| formula | space group | system | method | theoretical minimum direct band gap [eV] | experiment |
|---|---|---|---|---|---|
| tetragonal rubidium tetrachlorozincate | I4/mmm, No. 139 | - | B3LYP | 5.287 | - |
| B3PSb2 | P3m1 | - | HISS+SOC | 2.027 | - |
| tetragonal scandium aluminum nitride (Sc2AlN3) | I4/mmm, No. 139 | ε = +2.25% along [001], all other strain components zero | GW (G0W0@r2SCAN) | 1.622 | - |
| cubic strontium zirconium lead oxide (Sr4Zr3PbO12) | Im-3m, No. 229 | using the Ba4Zr3PbO12 cell parameters | r2SCANh | 3.776 | - |
| HgO | P3221 | - | r2SCAN+rVV10 | 1.746 | - |
| scheelite-type BaMoO4 | I41/a | -0.75% biaxial strain in the (001) plane | TPSSh | 5.127 | unstrained BaMoO4 (scheelite, I41/a): optical gap 4.47 eV (powder, ball-milled 30 min at 850 rpm, crystallite size 27 nm, UV-Vis absorption) |
| CuIn2PSe2 | I-4m2 | at 2 GPa | GW (G0W0@HSE06) | 0.653 | - |
| cubic palladium thallium bromide (PdTl2Br6) | Fm-3m, No. 225 | - | B1WC | 1.351 | - |